ordered Mg0.25Zn0.75O in Cc was studied in PET-OMat-S (machine-learned potential), where its relative energy E_rel (reference: Pc ordering) equals 0.036 meV/atom. ordered Ta0.5Nb0.5Sb in Cc was studied in GGA-PBE (remark: doubtful: it includes the strain energy of another functional's geometry), where its relative energy E_rel (reference: Pc ordering) equals 0.401 meV/atom.